Computed values

## monoclinic (P21/c) ZrO2 with Al on 6.25% of the cation sites and V on 6.25% of the cation sites, stress-free, one quasi-random Zr28Al2V2O64 cell
r2SCAN+rVV10 results
remark: not checked against measurements
theoretical bandgap energy (counting any defect levels): 2.29 eV

## Sc-doped layered hexagonal GaN (45.8% of cation sites, layers held flat), zero external stress, random alloy modelled by one Ga₂₆Sc₂₂N₄₈ SQS
HSE06 on r2SCAN+rVV10 geometries results
remark: this method missed its lab check
theoretical bandgap energy (counting any defect levels): 2.77 eV

## lanthanum and niobium co-doped tetragonal-phase HfO₂ (P42/nmc), at 6.25% and 6.25% of cation sites, respectively, epitaxial constraint: polar phase (001), biaxial strain -2%, orientation of lowest energy for this phase, 1 SQS, Hf₂₈La₂Nb₂O₆₄
r²SCAN results
remark: not checked against measurements; the tetragonal cell is distorted, and is tetragonal only on average
theoretical bandgap energy (counting any defect levels): 3.76 eV

## monoclinic (P21/c) ZrO2 with Mg on 3.12% of the cation sites and compensating vacancies on 1.56% of the O sites, clamped to the polar phase's (111) plane at +3% biaxial strain, in its own lowest orientation, one quasi-random Zr31MgO63 cell
HSE06 on r2SCAN+rVV10 geometries results
remark: not checked against measurements
theoretical bandgap energy (counting any defect levels): 5.20 eV

## anatase-phase TiO₂ in which zirconium replaces 5 of the titanium atoms in 8 formula units, space group P2, single quasi-random configuration, relaxed stress-free cell
DD-PBE0 on r2SCAN+rVV10 geometries results
remark: not checked against measurements
theoretical bandgap energy: 4.63 eV

## B-doped layered hexagonal Ga₀.₇₅Sc₀.₂₅N (12.5% of cation sites, layers held flat), zero external stress, random alloy modelled by one Ga₃₀Sc₁₂B₆N₄₈ SQS
HSE06 on r2SCAN+rVV10 geometries results
remark: this method missed its lab check
theoretical bandgap energy (counting any defect levels): 2.86 eV

## Gd,Ce-codoped polar orthorhombic (Pca2_1) ZrO₂ with Gd on 6.25% and Ce on 3.12% of the cation sites and compensating vacancies on 1.56% of the O sites, σ = 0, Zr₂₉Gd₂CeO₆₃ SQS (one configuration), lowest path found for P reversal of 32 f.u., no constraint on the path
HSE06 on r2SCAN+rVV10 geometries results
remark: 4f levels left out
theoretical bandgap energy (at the transition state): 3.66 eV

## zb-Al₀.₆₇Sc₀.₃₃N:Y with Y on 16.7% of cation sites, zero external stress, random alloy modelled by one Al₂₄Sc₁₆Y₈N₄₈ SQS
HSE06 on r2SCAN+rVV10 geometries results
remark: this method missed its lab check
theoretical bandgap energy (counting any defect levels): 3.53 eV

## tetragonal P42/nmc phase of HfO₂ with 6.25% of the O sublattice left vacant without charge compensation, Hf₃₂O₆₀ cell at its equilibrium lattice parameters
HSE06 on r2SCAN+rVV10 geometries results
remark: not checked against measurements; the tetragonal cell is distorted, and is tetragonal only on average
theoretical bandgap energy (counting any defect levels): 1.30 eV

## Hf₀.₅Zr₀.₅O₂ with the monoclinic P21/c structure, Ca acceptors on 3.12% of the cation sublattice, O-site vacancies (1.56%) providing charge compensation, epitaxial constraint: polar phase (001), biaxial strain -2%, orientation of lowest energy for this phase, 1 SQS, Zr₁₆Hf₁₅CaO₆₃
r²SCAN results
remark: not checked against measurements
theoretical bandgap energy (counting any defect levels): 4.29 eV

## cubic (zinc blende) GaN with 6.25 cation% substitutional Mg and compensating N vacancies (2.08% of N sites), zero external stress, random alloy modelled by one Ga₄₅Mg₃N₄₇ SQS
HSE06 on r2SCAN+rVV10 geometries results
remark: this method missed its lab check
theoretical bandgap energy (counting any defect levels): 1.68 eV

## perovskite-type CaZrO₃, (001)-oriented film under 0% biaxial strain, Pnma phase
HSE06 on r2SCAN+rVV10 geometries results
remark: not checked against measurements
theoretical bandgap energy: 5.68 eV

## rutile TiO2 with 1 Y for Ti and 1 Ta for Ti in 8 formula units, lowest arrangement found, stress-free, space group Cm
GGA-PBEsol results
remark: not checked against measurements
theoretical bandgap energy: 2.09 eV

## antipolar orthorhombic (Pbca) HfO2 with Ce on 12.5% of the cation sites, with the dopants clustered on neighbouring sites, Hf₂₈Ce₄O₆₄ cell at its equilibrium lattice parameters
HSE06 on r2SCAN+rVV10 geometries results
remark: not checked against measurements
theoretical bandgap energy (counting any defect levels): 4.02 eV

## Ga-doped wurtzite AlN with Ga on 33.3% of cation sites, σ = 0, Al₃₂Ga₁₆N₄₈ SQS (one configuration), lowest path found for P reversal of 48 f.u., no constraint on the path
HSE06 on r2SCAN+rVV10 geometries results
theoretical bandgap energy (at the transition state): 4.37 eV

## a bilayer of WSSe (S-W-Se from the bottom) in AbA BaB stacking, sites lettered from the bottom, anions in capitals
HSE06 on r2SCAN+rVV10 geometries results
remark: not checked against measurements
theoretical bandgap energy: 1.42 eV

## monoclinic (P21/c) ZrO2 with Ge on 6.25% of the cation sites, clamped to the polar phase's (111) plane at +3% biaxial strain, in its own lowest orientation, one quasi-random Zr30Ge2O64 cell
LDA results
remark: not checked against measurements
theoretical bandgap energy (counting any defect levels): 3.37 eV

## rutile-structured TiO₂ with Ti-site Hf substitution (1 in 16 f.u.), stress-free, space group Fmmm
r2SCAN+rVV10 results
remark: not checked against measurements
theoretical bandgap energy: 2.23 eV

## La-doped wurtzite GaN with La on 16.7% of cation sites, (0001) film, biaxial strain ε = +3%, one quasi-random cation arrangement in a Ga₄₀La₈N₄₈ cell
HSE06 on r2SCAN+rVV10 geometries results
remark: this method missed its lab check
theoretical bandgap energy (counting any defect levels): 2.40 eV

## perovskite (CaTiO₃)_8 containing 2 Ca-site La and 2 Ti-site Ga, one quasi-random cell, stress-free, space group Pm
GGA-PBEsol results
remark: not checked against measurements
theoretical bandgap energy: 2.30 eV

## tetragonal P42/nmc Hf₀.₅Zr₀.₅O₂ with Ca substituting 6.25% of the cation sites and charge-compensating vacancies on 3.12% of the O sites, epitaxial constraint: polar phase (111), biaxial strain +2%, orientation of lowest energy for this phase, 1 SQS, Hf₁₅Zr₁₅Ca₂O₆₂
HSE06 on r2SCAN+rVV10 geometries results
remark: not checked against measurements; the tetragonal cell is distorted, and is tetragonal only on average
theoretical bandgap energy (counting any defect levels): 5.47 eV

## tetragonal polymorph of HfO₂ (P42/nmc) with zirconium replacing 25% of the host cations, zero external stress, random alloy modelled by one Hf₂₄Zr₈O₆₄ SQS
HSE06 on r2SCAN+rVV10 geometries results
theoretical bandgap energy (counting any defect levels): 6.12 eV

## hexagonal wurtzite Al₀.₇₅Sc₀.₂₅N having Zn on 6.25% of its cation sites and compensating vacancies on 2.08% of its N sites, zero external stress, random alloy modelled by one Al₃₃Sc₁₂Zn₃N₄₇ SQS
HSE06 on r2SCAN+rVV10 geometries results
remark: this method missed its lab check
theoretical bandgap energy (counting any defect levels): 2.75 eV

## the 180° domain wall on (10-10) in wurtzite ZnS, the zigzag inversion boundary IDB*, at +4% biaxial strain across the polar axis
HSE06 on r2SCAN+rVV10 geometries results
remark: not checked against measurements; small changes of the gap are unreliable
theoretical bandgap energy (of a single domain, on the supercell's k-mesh): 3.01 eV
theoretical bandgap energy (with the walls, on the supercell's k-mesh): 2.99 eV
VBM energy measured from the VBM of a single domain: 0.02 eV
conduction band edge relative to a single domain's: 0.00 eV